DFT results

According to r2SCAN, AuNi₂Te₃ [No. 164] has a small-sphere absorption in water over the 400–700 nm range of 17 μm²/μm³ and a small-sphere absorption in water over the 700–1350 nm range of 3.6 μm²/μm³.